1. Cu5Sn (space group R32): HSEsol mean density of states in a window of roughly ±0.2 eV centred on E_F 0.214 states/eV per atom
2. AlSbSe3 (space group C2/m): r²SCAN+D3(BJ) (remark: without LO-TO splitting) highest optical phonon frequency at Γ 383 1/cm
3. SrCu (space group R-3m), -3% uniaxial strain along [0001]: r2SCAN (remark: without LO-TO splitting) highest optical phonon frequency at Γ 170 1/cm
4. HgSe (space group P42/mnm), on the lattice of HgS: HSEsol calculated band gap 0.0 eV; vs measured: unstrained HgSe (F-43m): band gap = 0.0 eV (zero-gap material)
5. VFePtPd (space group I-4m2): PBEsol (remark: doubtful) magnetic moment 0.4 Bohr magnetons per atom
6. LiGeP (space group P3m1): LDA (remark: without LO-TO splitting) highest optical phonon frequency at Γ 368 1/cm
7. Ta2NbSn2 (space group P4/mbm): r2SCAN (remark: without LO-TO splitting) highest optical phonon frequency at Γ 248 1/cm
8. half-Heusler HfPdSn (space group F-43m), at 0.5 GPa: HSE06 calculated smallest direct gap 1.766 eV